| Compound | Symmetry | Theory | Transverse wave speed c_T in a polycrystalline solid [km/s] | θ_D from the mean sound velocity [K] |
|---|---|---|---|---|
| Sc₄Sb₃As | Pm-3m, cubic | DFT (LDA) | 2.762 | 323.9 |
| CsRb₂KS₂ | P-4m2, tetragonal | DFT (PBEsol) | 1.587 | 157.2 |
| RbCdIrBr₅Cl | P1, triclinic | HISS | 1.237 | 127.3 |
| Hf₃Al₄B₂ | R32, rhombohedral | DFT (PBEsol) | 3.057 | 410.9 |
| Ba₄AsSe₂Cl | P2/m, monoclinic | DFT (PBEsol) | 2.051 | 207.6 |
| FeCoSn3Si | C2 | PET-OMat-S (machine-learned potential) | 2.631 | 338.6 |
| LaY3PSbBi2 | Pm | PET-MAD-S 1.6 (machine-learned potential) | 2.198 | 233.6 |
| Ti₃Pb | Cmcm, orthorhombic | DFT (PBEsol) | 2.020 | 259.2 |
| BeZn₂CdSeTe₃ | Pm, monoclinic | MACE-MPA-0 (machine-learned potential) | 1.999 | 219.3 |
| CaPb4Se2S3 | C2/m | DFT (PBEsol) | 2.086 | 232.6 |
| Na3Ba2CaP2Bi | Amm2 | DFT (PBEsol) | 2.360 | 255.7 |
| LiAg₃TiSe₂S₂ | Cmm2, orthorhombic | DFT (PBEsol) | 1.716 | 201.1 |
| VZr₂ | P6/mmm, hexagonal | hybrid DFT (HSE06) | 2.448 | 298.5 |
| Sn₅Ge₄Si | I-4, tetragonal | MACE-MPA-0 (machine-learned potential) | 1.972 | 216.3 |
| Fe₄Si₃Ge | Im-3m, cubic | DFT (PBEsol) | 3.694 | 561.2 |
| Cu₂ZnGeTeSe₃ | P1, triclinic | SevenNet-l3i5 (machine-learned potential) | 1.902 | 221.1 |
| AgBiW2O8 | P-1 | DFT (PBEsol) | 2.176 | 303.8 |
| B3AlP2Sb2 | P3m1 | HISS | 4.517 | 579.7 |
| Ga₂AlB₃N₂P₄ | Cm, monoclinic | DFT (r2SCAN) | 5.252 | 731.9 |
| InGaS₂ | Pmn2₁, orthorhombic | DFT (PBEsol) | 2.278 | 271.2 |
| V₂Ni₅Pd | I4/mmm, tetragonal | PET-OMat-S (machine-learned potential) | 3.151 | 459.3 |
| Co₁₀TiAl | Imm2, orthorhombic | EAM (force field) | 2.649 | 387.6 |
| ScAlTa₂O₈ | Imm2, orthorhombic | hybrid DFT (HSE06) | 4.040 | 601.8 |
| Sr4Sc4In3Ga | I4mm | PET-MAD-S 1.6 (machine-learned potential) | 2.252 | 236.3 |